PBE gives a thin (110)-oriented layer of cadmium selenide (CdSe) (ca. 9 Å thick, outermost selenium exchanged for tellurium) an EA of 4.02 eV.
PBE gives the (010) surface of Nb2AsP (Imm2) (5.1 Å film) a specific surface energy of 2.47 J/m2.
PBEsol predicts that the NbTiO4 (100) surface (I-4m2, tetragonal) (5.9 Å thin film) has a specific surface energy of 0.80 J/m2.
PBE predicts that BaSrH3NO6 (P-6, hexagonal) has a frequency of the highest optical mode at Γ in the computed cell of 3699 cm⁻¹.
PBEsol gives the hcp copper (10-10) surface (8.7 Å thin film) an E_vac − EF of 4.73 eV. Experiment gives Cu (Fm-3m) a work function of 4.7 eV (approximate value, photoelectric).
PBEsol gives GaVC2 (P63mc, hexagonal) a lattice parameter a of 3.317 Å.
rVV10 predicts that Mo_Se (q = 0) (site 3 of 7) in W3MoSe7Te (Cm, monoclinic) (24-atom simulation cell, with respect to the elemental phases) has a formation energy E_f of 4.73 eV.
PBE+D3(BJ) gives a freestanding sheet of Sb2Se2Te (R3m, rhombohedral) (thickness of 2 layers) an energy of cleavage of 0.48 J/m2.